HfO₂ (Pca2₁) doped with Si at 3.12% of the cation sublattice, zero external stress, one Hf₃₁SiO₆₄ SQS supercell, one domain, index 1 for the long axis and 3 for the polar axis, pointing along P relative to fluorite by r2SCAN (remark: not checked against measurements) → piezoelectric coefficient d33 -1.9 pm/V, piezoelectric coefficient d31 -6.0 pm/V, piezoelectric coefficient d32 -1.4 pm/V, piezoelectric coefficient d15 -7.0 pm/V, piezoelectric coefficient d24 10.4 pm/V, piezoelectric strain coefficient d33,f of a laterally clamped film, along c -3.67 pm/V
HfO₂:Lu (Pca2₁, 6.25% cation-site substitution, 1.56% of O sites vacant for charge balance), zero external stress, one Hf₃₀Lu₂O₆₃ SQS supercell, one domain, index 1 for the long axis and 3 for the polar axis, pointing along P relative to fluorite by LDA (remark: not checked against measurements) → piezoelectric coefficient d33 -2.4 pm/V, piezoelectric coefficient d31 -0.9 pm/V, piezoelectric coefficient d32 -1.9 pm/V, piezoelectric coefficient d15 -1.2 pm/V, piezoelectric coefficient d24 7.6 pm/V, piezoelectric strain coefficient d33,f of a laterally clamped film, along c -3.39 pm/V
wurtzite GaN with Zn on 16.7% of the cation sites and Nb on 8.33% of the cation sites, stress-free, one quasi-random Ga36Zn8Nb4N48 cell, single domain by r2SCAN (remark: the same calculation in r2SCAN+rVV10 missed its lab check) → piezoelectric coefficient d33 3.4 pm/V, piezoelectric coefficient d31 -1.5 pm/V, piezoelectric coefficient d15 -2.6 pm/V, piezoelectric strain coefficient d33,f of a laterally clamped film, along c 2.50 pm/V
polar orthorhombic (Pca21) ZrO₂ with 12.5% Ce on the cation sites, the dopants filling adjacent cation planes in turn, normal to the b axis, fully relaxed (zero stress), Zr₂₈Ce₄O₆₄ supercell, single ferroelectric domain, Voigt axes 1 ∥ long lattice vector and 3 ∥ P counted from fluorite by r2SCAN (remark: not checked against measurements) → piezoelectric coefficient d33 -2.9 pm/V, piezoelectric coefficient d31 -3.4 pm/V, piezoelectric coefficient d32 -2.3 pm/V, piezoelectric coefficient d15 -3.1 pm/V, piezoelectric coefficient d24 9.6 pm/V, piezoelectric strain coefficient d33,f of a laterally clamped film, along c -4.63 pm/V
wurtzite Al0.67Sc0.33N with Ti on 18.8% of the cation sites and compensating vacancies on 6.25% of the cation sites, stress-free, one quasi-random Al20Sc16Ti9N48 cell, single domain by r2SCAN (remark: the same calculation in r2SCAN+rVV10 missed its lab check) → piezoelectric coefficient d33 202.6 pm/V, piezoelectric coefficient d31 -64.7 pm/V, piezoelectric coefficient d15 -0.4 pm/V, piezoelectric strain coefficient d33,f of a laterally clamped film, along c 48.45 pm/V
orthorhombic Pca2_1 HfO₂ with Gd and Ge on 12.5% and 6.25% of the cation sites and compensating V_O on 3.12% of the O sites, zero external stress, one Hf₂₆Gd₄Ge₂O₆₂ SQS supercell, one domain, index 1 for the long axis and 3 for the polar axis, pointing along P relative to fluorite by r²SCAN+rVV10 (remark: not checked against measurements) → piezoelectric coefficient d33 -1.6 pm/V, piezoelectric coefficient d31 0.8 pm/V, piezoelectric coefficient d32 -1.7 pm/V, piezoelectric coefficient d15 4.1 pm/V, piezoelectric coefficient d24 15.4 pm/V, piezoelectric strain coefficient d33,f of a laterally clamped film, along c -2.00 pm/V
polar orthorhombic (Pca21) Hf0.5Zr0.5O2 with In on 12.5% of the cation sites and compensating vacancies on 3.12% of the O sites, stress-free, one quasi-random Hf14Zr14In4O62 cell, single domain, axis 1 the long one and 3 along the polarization as counted from fluorite by LDA (remark: not checked against measurements; the polar phase is strongly distorted; functionals disagree widely) → piezoelectric coefficient d33 -0.2 pm/V, piezoelectric strain coefficient d33,f of a laterally clamped film, along c -0.64 pm/V
Li-P co-doped wurtzite AlN with 8.33% Li and 8.33% P on the cation sites, unstressed single-domain crystal, disorder represented by a single Al₄₀Li₄P₄N₄₈ quasirandom cell by r2SCAN (remark: the same calculation in r2SCAN+rVV10 missed its lab check) → piezoelectric coefficient d33 5.5 pm/V, piezoelectric coefficient d31 -2.2 pm/V, piezoelectric coefficient d15 -2.3 pm/V, piezoelectric strain coefficient d33,f of a laterally clamped film, along c 4.01 pm/V
w-Zn₀.₆₇Mg₀.₃₃O with Na at 4.17% of the metal sites and charge-balancing vacancies at 2.08% of the O sites, unstressed single-domain crystal, disorder represented by a single Zn₃₀Mg₁₆Na₂O₄₇ quasirandom cell by r2SCAN (remark: the same calculation in r2SCAN+rVV10 missed its lab check) → piezoelectric coefficient d33 17.0 pm/V, piezoelectric coefficient d31 -7.4 pm/V, piezoelectric coefficient d15 -10.7 pm/V, piezoelectric strain coefficient d33,f of a laterally clamped film, along c 8.65 pm/V
HfO₂:Ni (Pca2₁, 6.25% cation-site substitution, 3.12% of O sites vacant for charge balance), zero external stress, one Hf₃₀Ni₂O₆₂ SQS supercell, one domain, index 1 for the long axis and 3 for the polar axis, pointing along P relative to fluorite by r2SCAN (remark: not checked against measurements) → piezoelectric coefficient d33 -0.7 pm/V, piezoelectric coefficient d31 -2.4 pm/V, piezoelectric coefficient d32 -1.7 pm/V, piezoelectric coefficient d15 -1.7 pm/V, piezoelectric coefficient d24 7.2 pm/V, piezoelectric strain coefficient d33,f of a laterally clamped film, along c -1.99 pm/V
polar o-Hf₀.₅Zr₀.₅O₂ co-doped on the cation sublattice with Ca (6.25%) and W (6.25%), zero external stress, one Hf₁₄Zr₁₄Ca₂W₂O₆₄ SQS supercell, one domain, index 1 for the long axis and 3 for the polar axis, pointing along P relative to fluorite by r2SCAN (remark: not checked against measurements) → piezoelectric coefficient d33 -2.0 pm/V, piezoelectric coefficient d31 -6.4 pm/V, piezoelectric coefficient d32 -2.1 pm/V, piezoelectric coefficient d15 -4.6 pm/V, piezoelectric coefficient d24 8.0 pm/V, piezoelectric strain coefficient d33,f of a laterally clamped film, along c -4.28 pm/V
Al-doped polar orthorhombic (Pca2_1) ZrO₂ with Al on 6.25% of cation sites, compensating vacancies on 1.56% and uncompensated vacancies on 3.12% of the O sites, zero external stress, one Zr₃₀Al₂O₆₁ SQS supercell, one domain, index 1 for the long axis and 3 for the polar axis, pointing along P relative to fluorite by LDA (remark: not checked against measurements) → piezoelectric coefficient d33 -3.3 pm/V, piezoelectric coefficient d31 2.4 pm/V, piezoelectric coefficient d32 -3.0 pm/V, piezoelectric coefficient d15 0.5 pm/V, piezoelectric coefficient d24 15.1 pm/V, piezoelectric strain coefficient d33,f of a laterally clamped film, along c -3.63 pm/V
polar Pca2₁ ZrO₂ with anion-site N at 3.12% and charge-compensating O vacancies at 1.56% of the O sites, fully relaxed (zero stress), Zr₃₂O₆₁N₂ supercell, single ferroelectric domain, Voigt axes 1 ∥ long lattice vector and 3 ∥ P counted from fluorite by PBEsol (remark: not checked against measurements) → piezoelectric coefficient d33 -1.6 pm/V, piezoelectric coefficient d31 -1.7 pm/V, piezoelectric coefficient d32 -3.0 pm/V, piezoelectric coefficient d15 -2.4 pm/V, piezoelectric coefficient d24 9.7 pm/V, piezoelectric strain coefficient d33,f of a laterally clamped film, along c -3.17 pm/V
wurtzite Al0.67Sc0.33N with Lu on 8.33% of the cation sites, stress-free, one quasi-random Al28Sc16Lu4N48 cell, single domain by HSE06 (remark: the same calculation in r2SCAN+rVV10 missed its lab check) → piezoelectric coefficient d33 28.9 pm/V, piezoelectric coefficient d31 -10.5 pm/V, piezoelectric coefficient d15 -2.3 pm/V, piezoelectric strain coefficient d33,f of a laterally clamped film, along c 14.01 pm/V
wurtzite GaN with Mg on 12.5% of the cation sites and Hf on 12.5% of the cation sites, stress-free, one quasi-random Ga36Mg6Hf6N48 cell, single domain by PBEsol (remark: the same calculation in r2SCAN+rVV10 missed its lab check) → piezoelectric coefficient d33 8.6 pm/V, piezoelectric coefficient d31 -3.5 pm/V, piezoelectric coefficient d15 -3.4 pm/V, piezoelectric strain coefficient d33,f of a laterally clamped film, along c 5.71 pm/V
wurtzite Ga0.75Sc0.25N with La on 16.7% of the cation sites, stress-free, one quasi-random Ga28Sc12La8N48 cell, single domain by LDA (remark: the same calculation in r2SCAN+rVV10 missed its lab check) → piezoelectric coefficient d33 18.3 pm/V, piezoelectric coefficient d31 -8.3 pm/V, piezoelectric coefficient d15 -9.7 pm/V, piezoelectric strain coefficient d33,f of a laterally clamped film, along c 8.93 pm/V